Calculated properties

Formula; Space group; Theory; Remark; Heat of formation [eV atom⁻¹]
HfTe2; I4/mmm; DFT-LDA; doubtful: it includes the strain energy of another functional's geometry; -0.22